An O atom (bonded to 1 In, 1 Ga and 2 Zn; 2.74 Å from the defect) at an O vacancy holding one H (charge +1; as H on metal; the missing O was bonded to 2 Ga and 2 Zn; nearest metals Zn at 1.7 Å, Ga at 1.7 Å, Ga at 2.3 Å, Zn at 2.6 Å and Zn at 3.6 Å) in non-crystalline InGaZnO4 was studied in DFT-r2SCAN (remark: such values missed their lab check; a learned potential made the glass; the sign means little, as η is near 1), where its quadrupole coupling C_Q of ¹⁷O equals 2.36 MHz and its field-gradient asymmetry η equals 0.97.
the gas-phase dissociative electron attachment e⁻ + n-C3F7OCF=CF2 → CF2CFOCF2CF2⁻ + CF3 (parent molecule: perfluoro(propyl vinyl ether)) was studied in PBE0-D3(BJ)//ωB97X-D3(BJ) (remark: not checked against measurements), where its thermochemical threshold energy at 0 K equals 1.88 eV.